formula	space group	functional	remark	energy of mixing from Au3NbSe3Te and Au3NbS3Te in the R3m structure [meV/atom]
Au3NbSeS2Te	Cm	revTPSS	doubtful: it includes the strain energy of another functional's geometry	-1.106